Computed values

When the C–Nb complex (CO–NbHf) in baddeleyite-type HfO2 (charge -2, spin 1/2, on the O site with 4 Hf at a mean 2.20 Å, about C1 symmetry, nucleus: Hf with 7 O at 2.05 to 2.27 Å, 3.43 Å from the atom with the most spin) is calculated with r2SCAN on HSE06 geometries (remark: hardly checked against measurements for such a metal; the isotropic part lacks core polarization), the isotropic hyperfine coupling constant of ¹⁷⁷Hf is 10.2 MHz and the axial part (A∥ − A_iso)/2 of the ¹⁷⁷Hf hyperfine tensor is -0.22 MHz.
We ran DFT-HSE06 on the N–Sc complex (NO–ScHf) in ordered Hf0.5Zr0.5O2 in Pc (polar orthorhombic phase, Hf and Zr in alternate (001) planes, charge +1, spin 1/2, on the O site with 2 Hf and 1 Zr at a mean 2.11 Å, about C1 symmetry, nucleus: Hf with 7 O at 2.08 to 2.29 Å, 3.1 Å from the atom with the most spin) (remark: the isotropic part lacks core polarization) and found that its isotropic hyperfine coupling constant of ¹⁷⁷Hf is 25.6 MHz and its axial part (A∥ − A_iso)/2 of the ¹⁷⁷Hf hyperfine tensor is 2.42 MHz.
When a Cu dopant on a Hf site (CuHf) in Hf1 O4 Si1 in I41/amd (charge -1, spin 1, about C2v symmetry, nucleus: Hf with 8 O at 2.12 to 2.29 Å, 3.45 Å from the atom with the most spin, mean of 2 alike) is calculated with r2SCAN on HSE06 geometries (remark: hardly checked against measurements for such a metal; the isotropic part lacks core polarization), the isotropic hyperfine coupling constant of ¹⁷⁷Hf is -3.91 MHz and the axial part (A∥ − A_iso)/2 of the ¹⁷⁷Hf hyperfine tensor is 0.14 MHz.